DFT results

formula; space group; case; theory; remark; result
silicon; -; Co_Si center, charge 0, spin 1/2, about C3v symmetry, nucleus: Si with 4 Si at 2.35 to 2.36 Å, 5.91 Å from the atom with the most spin, mean of 3 alike; hybrid DFT (HSE06); "not fully relaxed; may be spin-contaminated"; "net spin on the atom (in its Voronoi cell) 0.013 electrons; net s spin on the atom (in its PAW sphere) 0.001 electrons; net p spin on the atom (in its PAW sphere) 0.005 electrons"
α-quartz silica; P3221, #154; H_i–v_Si center, charge +1, spin 1, about C1 symmetry, nucleus: Si with 4 O at 1.61 to 1.62 Å, 3.29 Å from the atom with the most spin; DD-PBE0 on HSE06 geometries; -; net spin on the atom (in its Voronoi cell) 0.000 electrons
gallium arsenide; -; v_Ga–O_As center, charge -1, spin 1/2, about Cs symmetry, nucleus: As with 4 Ga at 2.45 to 2.47 Å, 4.16 Å from the atom with the most spin, mean of 2 alike, the lower in isotropic coupling's size of 2 such; PBEsol on HSE06 geometries; -; net spin on the atom (in its Voronoi cell) 0.021 electrons
o-hafnium oxide; Pca21, #29; Si_Hf center, charge -1, spin 1/2, about C1 symmetry, nucleus: Hf with 7 O at 2.10 to 2.25 Å, 3.28 Å from the atom with the most spin; PBEsol on HSE06 geometries; the electron may be partly the host's own; net spin on the atom (in its Voronoi cell) 0.010 electrons
indium phosphide; -; v_P–v_In center, charge -1, spin 1/2, about C3v symmetry, nucleus: In with 3 P at 2.53 to 2.54 Å, with the most spin, mean of 3 alike; DD-PBE0 on HSE06 geometries; this charge is never the stable one; net spin on the atom (in its Voronoi cell) 0.197 electrons
rutile tin dioxide; P42/mnm, #136; Si_Sn center, charge +1, spin 1/2, about C2v symmetry, nucleus: Sn with 6 O at 2.06 to 2.09 Å, 4.87 Å from the atom with the most spin, mean of 4 alike; r2SCAN on HSE06 geometries; -; net spin on the atom (in its Voronoi cell) 0.000 electrons
4H-silicon carbide; P63mc, #186; v_Si–Cl_C center, 4H polytype, charge +1, spin 1, on the hexagonal site of Si and the quasi-cubic site of C, about Cs symmetry, nucleus: Si with 4 C at 1.83 to 1.91 Å, 1.83 Å from the atom with the most spin, mean of 4 alike; r2SCAN on HSE06 geometries; -; net spin on the atom (in its Voronoi cell) 0.007 electrons
germanium; -; v_Ge center, at the measured lattice, charge -1, spin 1/2, about Cs symmetry, nucleus: Ge with 4 Ge at 2.45 to 2.49 Å, 2.49 Å from the atom with the most spin; DD-PBE0 on HSE06 geometries; "probably depends on the cell's size; sensitive to the k-mesh"; net spin on the atom (in its Voronoi cell) 0.025 electrons
zinc-blende Si0.5Ge0.5; F-43m, #216; v_Si–v_Ge center, an ordered alloy, charge +1, spin 1/2, about Cs symmetry, nucleus: Si with 4 Ge at 2.39 to 2.43 Å, 3.92 Å from the atom with the most spin, mean of 2 alike; r2SCAN on HSE06 geometries; -; net spin on the atom (in its Voronoi cell) 0.012 electrons
HfSiO4; I41/amd; vacancy of O next to a vacancy of O, charge -1, spin 1/2, about C1 symmetry, nucleus: Si with 3 O at 1.68 to 1.70 Å, 2.75 Å from the atom with the most spin; r2SCAN on HSE06 geometries; this charge is never the stable one; net spin on the atom (in its Voronoi cell) 0.101 electrons
InGaZnO4; P2/m; Hf on In's site next to a vacancy of Zn, Ga and Zn ordered in rows, charge 0, spin 1/2, on the In site with 6 O at a mean 2.19 Å, about C1 symmetry, nucleus: Ga with 4 O at 1.84 to 1.88 Å, 2.42 Å from the atom with the most spin; r2SCAN on HSE06 geometries; this charge is never the stable one; net spin on the atom (in its Voronoi cell) -0.006 electrons
rutile TiO2; P42/mnm; Cu on Ti's site, charge +2, spin 5/2, about C1 symmetry, nucleus: Cu with 6 O at 1.95 to 1.97 Å, part of the defect and with the most spin; PBEsol on HSE06 geometries; "a lower, rearranged state exists; not a gapped ground state in this method"; net spin on the atom (in its Voronoi cell) 0.951 electrons
sinoite (disilicon dinitride oxide); -; Fe_Si center, charge +1, spin 3/2, about C1 symmetry, nucleus: Fe with 1 O at 1.74 Å and 3 N at 1.79 to 1.80 Å, part of the defect and with the most spin; r2SCAN on HSE06 geometries; the ground state is unsure; net spin on the atom (in its Voronoi cell) 2.554 electrons
beta-silicon nitride; -; P_Si–B_Si center, charge +1, spin 1/2, about C1 symmetry, nucleus: Si with 4 N at 1.72 to 1.82 Å, 1.82 Å from the atom with the most spin; hybrid DFT (HSE06); -; "net spin on the atom (in its Voronoi cell) -0.001 electrons; net s spin on the atom (in its PAW sphere) -0.003 electrons; net p spin on the atom (in its PAW sphere) -0.007 electrons; net d spin on the atom (in its PAW sphere) 0.004 electrons"
ordered Hf0.5Zr0.5O2; Pc, #7; N_O center, polar orthorhombic phase, Hf and Zr in alternate (001) planes, charge 0, spin 1/2, on the O site with 2 Hf and 1 Zr at a mean 2.11 Å, about C1 symmetry, nucleus: Hf with 1 N at 2.10 Å and 6 O at 2.11 to 2.24 Å, 2.1 Å from the atom with the most spin; hybrid DFT (HSE06); this charge is never the stable one; "net spin on the atom (in its Voronoi cell) -0.003 electrons; net s spin on the atom (in its PAW sphere) -0.001 electrons; net p spin on the atom (in its PAW sphere) -0.001 electrons; net d spin on the atom (in its PAW sphere) -0.005 electrons"
cubic yttrium oxide; Ia-3, #206; v_O–v_O center, charge +1, spin 1/2, about C2 symmetry, nucleus: Y with 5 O at 2.21 to 2.29 Å, 4.15 Å from the atom with the most spin, mean of 2 alike; DD-PBE0 on HSE06 geometries; -; net spin on the atom (in its Voronoi cell) 0.080 electrons